Crystal & Symmetry & Case & Functional & Remark & Result \\
\hline
4H-SiC & P63mc & B on C's site, 4H polytype, charge 0, spin 1/2, on the quasi-cubic site of C, about C1 symmetry & r2SCAN on HSE06 geometries & - & net spin on all the B atoms 0.29 electrons; net spin on all the C atoms 0.53 electrons; net spin on all the Si atoms 0.17 electrons \\
α-quartz SiO$_2$ & - & nearest-neighbor Ge$_{\mathrm{Si}}$–B$_{\mathrm{Si}}$ pair, charge state +1, total spin 1, approximate point group C1 & HSE06 & HSE06, which gave the structure, may spread the hole too far & net spin on all the B atoms -0.04 electrons; net spin on all the Ge atoms 0.00 electrons; net spin on all the O atoms 2.05 electrons; net spin on all the Si atoms -0.01 electrons \\
diamond cubic Si & - & nearest-neighbor Ga$_{\mathrm{Si}}$–B$_{\mathrm{Si}}$ pair, q = -1, S = 1/2, approximately C_3v symmetry & DD-PBE0 on HSE06 geometries & probably depends on the cell's size & net spin on all the B atoms 0.18 electrons; net spin on all the Ga atoms 0.08 electrons; net spin on all the Si atoms 0.74 electrons \\
alpha-GaN & - & nearest-neighbor N$_{\mathrm{i}}$–B$_{\mathrm{Ga}}$ pair, charge state +1, S = 1, approximately Cs symmetry & DD-PBE0 on HSE06 geometries & - & net spin on all the B atoms 0.06 electrons; net spin on all the Ga atoms 0.12 electrons; net spin on all the N atoms 1.82 electrons \\
β-Si$_3$N$_4$ & P6$_3$/m, No. 176 & nearest-neighbor Vac$_{\mathrm{N}}$–B$_{\mathrm{Si}}$ pair, q = +1, S = 1/2, 3-fold coordinated N site with a mean Si–N distance of 1.73 Å, approximate Cs symmetry & PBEsol on HSE06 geometries & this charge is never the stable one & net spin on all the B atoms 0.02 electrons; net spin on all the N atoms 0.37 electrons; net spin on all the Si atoms 0.61 electrons \\
h-BN & P6$_3$/mmc, No. 194 & point defect Vac$_{\mathrm{B}}$, D$_{3h}$-like S = 1 center in charge state -1, lattice constants from experiment & r2SCAN on HSE06 geometries & - & net spin on all the B atoms 0.02 electrons; net spin on all the N atoms 1.98 electrons \\
alpha-quartz GeO2 & P3121 & B on Ge's site, charge +1, spin 1, about C1 symmetry & r2SCAN on HSE06 geometries & a lower, rearranged state exists & net spin on all the B atoms -0.04 electrons; net spin on all the Ge atoms -0.03 electrons; net spin on all the O atoms 2.07 electrons \\
monoclinic HfO2 & P21/c & B on Hf's site, charge +1, spin 1, about C1 symmetry & PBEsol on HSE06 geometries & a lower, rearranged state exists & net spin on all the B atoms 0.00 electrons; net spin on all the Hf atoms -0.05 electrons; net spin on all the O atoms 2.05 electrons \\